Calculated properties

Hg6S4SeTe in P3m1, -2% uniaxial strain along [11-20] by r²SCAN → average lateral strain 0.734 %
Co7 Cu1 Ni2 in No. 156, -2.4% uniaxial strain along [0001] by r²SCAN → average lateral strain 0.559 %
Al1 Co5 Ga4 in No. 123, -1.5% uniaxial strain along [110] by r²SCAN → average lateral strain 0.449 %
Co6 Ge6 U1 in No. 191, +2.4% uniaxial strain along [11-20] by PBEsol → average lateral strain -0.535 %